Benchmark for La3CuSiSe7 (P63)

Lattice constant c
- calculated, HSE06: 6.103 Å
- calculated, PBEsol: 6.035 Å
- calculated, r2SCAN: 6.13 Å
- lab: 6.08 Å (hexagonal)

Lattice constant a
- calculated, HSE06: 10.77 Å
- calculated, r2SCAN: 10.77 Å
- calculated, PBEsol: 10.62 Å
- lab: 10.61 Å (hexagonal)
- lab: 10.712 Å (hexagonal)

Density
- calculated, r2SCAN: 5.72 g/cm³
- calculated, HSE06: 5.753 g/cm³
- calculated, r²SCAN+rVV10: 5.81 g/cm³
- calculated, PBEsol: 5.975 g/cm³
- lab: 5.836 g/cm³ (hexagonal, calculated from X-ray cell)